With HSE06, we obtain for a 2D sheet of Nb3Br8 (remark: doubtful) a workfunction of 4.51 eV.
With BEEF-vdW, we obtain for the (10-11) surface of Zn2Pt3 (R-3m, no. 166) (4.8 Å thick layer) a workfunction of 4.99 eV.